| crystal | symmetry | case | method | remark | result | experimental value |
|---|---|---|---|---|---|---|
| Sr2SbBr | R-3m | neutral Sb vacancy, 28-atom cell | RS-DDH | - | largest on-site spin moment 0.009 μB | - |
| chalcopyrite CuAlSe2 | I-42d | Ag substituting for Cu, 25% Ag | DFT-HSE06 | - | lattice parameter a 5.720 Å; lattice parameter c 11.07 Å; mean dopant–neighbour distance over the 4 closest atoms 2.612 Å; volume change per atom 3.184 % | - |
| La$_{2}$ScZrAs$_{4}$ | #10 | neutral antisite lanthanum on the scandium sublattice (La$_{Sc}$), 32-atom simulation cell | DFT-r2SCAN | - | mean outward relaxation of the nearest neighbours around the defect 0.140 Å; greatest distance moved by any host atom 0.151 Å | - |
| CaLaNiCu (110) | #38 | 8.5 Å thick film | PET-OMat-S (machine-learned potential) | - | surface energy 0.7 J m-2 | - |
| Bi5SbS4Te5 | Cm | sheet, 2 layers | r2SCAN+D3(BJ) | - | mean distance to the closest neighbouring atom 2.857 Å; thickness d from the bottommost to the topmost atom 17.88 Å; mean interlayer distance 10.12 Å | - |
| Zr$_{2}$Pt$_{3}$Se$_{10}$ | #164 | neutral antisite selenium on the platinum sublattice (Se$_{Pt}$) (site 2 of 2), supercell size: 45 atoms, reference: pure elements | vdW-DF2 | doubtful: it includes the strain energy of another functional's geometry | defect formation enthalpy ΔH$_{f}$ 1.9 eV | - |
| RbZnInAs$_{2}$ (100) | #12 | 13.5 Å thick film | DFT-PBEsol | - | ionization energy 3.7 eV | - |
| MgPt$_{2}$In (100) | #139 | 6.2 Å thick film | PET-OMat-S (machine-learned potential) | - | surface energy 1.0 J m-2 | - |
| monoclinic scandium oxide | - | substitutional platinum on the scandium site (Pt$_{Sc}$) (site 3 of 3), 1 of 12 replaced | DD-RSH-CAM | - | calculated largest eigenvalue gap in the neighborhood of the Fermi level 3.908 eV; calculated E$_{gap}$ (HOMO-LUMO) 3.908 eV; total spin magnetic moment of the cell 1 μB; largest on-site spin moment 0.650 μB | undoped Sc2O3 (Ia-3): band gap 6.0 eV (approximate) |
| FeAg$_{3}$C$_{6}$N$_{6}$ | #162 | substitutional boron on the carbon site (B$_{C}$), 1 of 12 replaced | DFT-HSE06 | - | total spin magnetic moment of the cell 1 μB; largest on-site spin moment 0.974 μB | - |
| Al$_{7}$P$_{2}$As$_{5}$ | #44 | neutral vacancy on the phosphorus sublattice (V$_{P}$), supercell size: 28 atoms, reference: pure elements | rMS-RPBEl | doubtful: it includes the strain energy of another functional's geometry | defect formation enthalpy ΔH$_{f}$ 4.1 eV | - |
| Cd4S3Se | Pm | neutral S vacancy (site 3 of 3), 32-atom cell | DFT-HSE06 | - | mean outward relaxation of the nearest neighbours around the defect -0.245 Å; greatest distance moved by any host atom 0.747 Å | - |
| Cr3Si-type Mo$_{3}$Sn | - | substitutional platinum on the molybdenum site (Pt$_{Mo}$), 1 of 24 replaced | DFT-r2SCAN | - | DOS within ~0.4 eV of E$_{F}$ 0.602 states/eV per atom | - |
| LaRu$_{2}$B$_{2}$ (010) | #70 | 4.5 Å thick film | DFT-PBEsol | - | surface energy 2.0 J m-2 | - |
| Zr3NbS8 | R-3m | sheet, 1 layer | r2SCAN+rVV10 | - | formation energy -1.6 eV per atom | - |
| PtNi$_{2}$Ga (100) | #119 | 5.6 Å thick film | DFT (LDA) | - | calculated bandgap 0.0 eV | - |
| HfZrCoNi (110) | #38 | 7.6 Å thick film | HSE12s | - | work function φ 4.0 eV | - |
| ZrTiPt$_{2}$Si$_{2}$ (010) | #26 | 7.4 Å thick film | LDA (VWN) | doubtful: it includes the strain energy of another functional's geometry | surface energy 2.6 J m-2 | - |
| stannite-type Ag<sub>2</sub>ZnSnS<sub>4</sub> | - | Be at the Ag position, 1 in 8 | vdW-DF3-opt1 | doubtful | calculated largest eigenvalue gap in the neighborhood of the Fermi level 0.387 eV | - |
| TaSn3S6Se2 | Pm | sheet, 2 layers | r2SCAN+D3(BJ) | - | cleavage energy 0.3 J m-2 | - |
| MoRh2Zn | P4/mmm | - | r2SCAN+rVV10 | - | DOS within ~0.2 eV of E$_{F}$ 0.576 states/eV per atom; mean carrier speed at the Fermi energy 5.615 10⁵ m/s | - |
| Hf$_{3}$Rh$_{2}$PdAl$_{3}$ (10$\bar{1}$0) | #189 | 6.2 Å thick film | BEEF-vdW | doubtful: it includes the strain energy of another functional's geometry | surface energy 2.1 J m-2 | - |
| Sr$_{2}$Cu$_{3}$O$_{5}$ | #65 | substitutional carbon on the oxygen site (C$_{O}$) (site 1 of 3), 20% C-doped | SCAN+rVV10 | - | DOS within ~0.4 eV of E$_{F}$ 0.271 states/eV per atom | - |
| TiPt3 | I4/mmm | (100) surface, 3.9 Å film | DFT-r2SCAN | - | surface energy 2.3 J m-2 | - |